DFT results

We ran r²SCAN on Hf at the Σ13 (510)[001] symmetric tilt grain boundary in bcc Mo (substituting for Mo 3.5 Å from the boundary plane, one solute atom per 0.76 nm²) (remark: this method missed its lab check) and found that its segregation energy from a substitutional site in bulk Mo (negative if bound) is -0.02 eV.